{"compound": "orthorhombic Li₂Hf₂IrPtAlSn", "space_group": "I2₁2₁2₁", "method": "DFT-r2SCAN", "magnetic moment per atom [μB per atom]": 0.00}
{"compound": "Fe2Co3In", "space_group": "P-3m1", "method": "DFT-r2SCAN", "magnetic moment per atom [μB per atom]": 1.70}
{"compound": "Sc2WN4", "space_group": "Fmm2", "method": "DFT-r2SCAN", "magnetic moment per atom [μB per atom]": 0.00}
{"compound": "monoclinic NiCuAuSe", "space_group": "Pm", "method": "r²SCAN+rVV10", "magnetic moment per atom [μB per atom]": 0.00}
{"compound": "triclinic K₅Ti₆Te₁₂", "space_group": "P1", "method": "r²SCAN+rVV10", "remark": "the magnetic order is undecided", "magnetic moment per atom [μB per atom]": 0.22}
{"compound": "trigonal Bi₃GaTe₆", "space_group": "P31m", "method": "r²SCAN+rVV10", "magnetic moment per atom [μB per atom]": 0.00}
{"compound": "tetragonal FeZrO₄", "space_group": "P4/mmm", "method": "r²SCAN+U", "magnetic moment per atom [μB per atom]": 0.00}
{"compound": "cubic Pd₇Ge", "space_group": "Fm3̄m", "method": "DFT-r2SCAN", "magnetic moment per atom [μB per atom]": 0.00}
{"compound": "rhombohedral SrNi₄O₈", "space_group": "R3̄m", "method": "r²SCAN+U", "magnetic moment per atom [μB per atom]": 0.00}
{"compound": "rhombohedral La₂SiO₄", "space_group": "R3̄m", "method": "DFT-r2SCAN", "magnetic moment per atom [μB per atom]": 0.00}
{"compound": "orthorhombic Si₃B₄", "space_group": "Cmcm", "method": "DFT-r2SCAN", "magnetic moment per atom [μB per atom]": 0.00}
{"compound": "orthorhombic VSI", "space_group": "Pnma", "method": "r²SCAN+rVV10", "magnetic moment per atom [μB per atom]": 0.67}
{"compound": "monoclinic MnTc₃O₈", "space_group": "P2", "method": "DFT-r2SCAN", "magnetic moment per atom [μB per atom]": 0.00}
{"compound": "orthorhombic Y₂MoN₄", "space_group": "P2₁2₁2₁", "method": "DFT-r2SCAN", "magnetic moment per atom [μB per atom]": 0.00}
{"compound": "RuIrO3", "space_group": "P1", "method": "DFT-r2SCAN", "magnetic moment per atom [μB per atom]": 0.00}
{"compound": "tetragonal TiTa₃WB₅O₂₀", "space_group": "I4₁md", "method": "DFT-HSE06", "magnetic moment per atom [μB per atom]": 0.00}
{"compound": "monoclinic W₂Mo₉MnC₆", "space_group": "Cm", "method": "DFT-r2SCAN", "magnetic moment per atom [μB per atom]": 0.00}
{"compound": "monoclinic HfZr₄C₄", "space_group": "Cm", "method": "DFT-r2SCAN", "magnetic moment per atom [μB per atom]": 0.00}
{"compound": "rhombohedral Mg₂NbN₃", "space_group": "R3c", "method": "DFT-r2SCAN", "magnetic moment per atom [μB per atom]": 0.00}
{"compound": "orthorhombic SiAs₄O₁₂", "space_group": "Cmmm", "method": "DFT-r2SCAN", "magnetic moment per atom [μB per atom]": 0.00}
{"compound": "BaIr2O5", "space_group": "Imma", "method": "DFT-r2SCAN", "magnetic moment per atom [μB per atom]": 0.08}
{"compound": "monoclinic Fe₄W₂O₉", "space_group": "Cc", "method": "r²SCAN+U", "remark": "the magnetic order is undecided", "magnetic moment per atom [μB per atom]": 0.00}
{"compound": "tetragonal Cu₂SiO₄", "space_group": "P4₂/nnm", "method": "r²SCAN+U", "magnetic moment per atom [μB per atom]": 0.00}
{"compound": "monoclinic Sc₂Ge₂Te₅", "space_group": "C2/m", "method": "r²SCAN+rVV10", "magnetic moment per atom [μB per atom]": 0.00}
{"compound": "Ni5Mn4Al6Ge3O24", "space_group": "C2/m", "method": "DFT-r2SCAN", "magnetic moment per atom [μB per atom]": 0.00}
{"compound": "LiFe3O2Cl6", "space_group": "P-3m1", "method": "r²SCAN+U+rVV10", "magnetic moment per atom [μB per atom]": 0.00}
{"compound": "tetragonal AgZn₂InSe₄", "space_group": "I4̄", "method": "r²SCAN+rVV10", "magnetic moment per atom [μB per atom]": 0.00}
{"compound": "orthorhombic Ti₄GaB₆", "space_group": "Cmmm", "method": "DFT-PBEsol", "magnetic moment per atom [μB per atom]": 0.00}
{"compound": "hexagonal Ti₅BAs₃", "space_group": "P6₃/mcm", "method": "revTPSS", "magnetic moment per atom [μB per atom]": 0.00}
{"compound": "hexagonal Cu₅Si₂", "space_group": "P6₃cm", "method": "DFT-r2SCAN", "magnetic moment per atom [μB per atom]": 0.00}
{"compound": "Ta5Ge", "space_group": "R-3m", "method": "DFT-r2SCAN", "magnetic moment per atom [μB per atom]": 0.00}
{"compound": "orthorhombic V₂SiO₄", "space_group": "Pnma", "method": "DFT-r2SCAN", "remark": "the magnetic order is undecided", "magnetic moment per atom [μB per atom]": 0.00}